DFT results

We ran r2SCAN meta-GGA on Mg2Cu3Al8Ge2 in I4/mmm, No. 139 and found that its volume is 17 Å³ per atom.
We ran r2SCAN meta-GGA on ReAlGe in P4/nmm, No. 129 and found that its volume is 14 Å³ per atom.
When RuRh2Si4 in I41/a, No. 88 is calculated with r2SCAN meta-GGA, the volume is 14 Å³ per atom.
When Hf3TiPt4Sn4 in P-43m, No. 215 is calculated with r2SCAN meta-GGA, the volume is 21 Å³ per atom.